First-principles data

reaction Ti(N(CH3)2)2Cl2* → Ti(N(CH3)2)Cl2* + N(CH3)2* on Si-terminated C54-TiSi2(111) precovered with 8.8 Si per nm², 1.36 nm² surface supercell; rev-vdW-DF2 (remark: DFT didn't follow the whole path); length of the breaking Ti-N bond in the transition state: 2.19 Å; imaginary frequency of the transition state (magnitude, rigid slab): 41 1/cm; net atomic Bader charges summed over the adsorbate in the transition state: -0.42 e; ZPVE correction to the forward barrier height: 0.00 eV
reaction Ti(N(CH3)2)2Cl2* + H* → Ti(N(CH3)2)Cl2* + HN(CH3)2* on Al-terminated Al3Ti(110) precovered with 17.1 H per nm², 1.4 nm² surface supercell; rev-vdW-DF2 (remark: the surface itself rearranges; the layer rearranges into a higher form than its reference, and a lower one may exist; the search may have missed a lower arrangement of the layer); length of the breaking Ti-N bond in the transition state: 4.03 Å; N-H bond length in the transition state (forming bond): 1.50 Å; imaginary frequency of the transition state (magnitude, rigid slab): 1103 1/cm; net atomic Bader charges summed over the adsorbate in the transition state: -1.52 e; ZPVE correction to the forward barrier height: -0.05 eV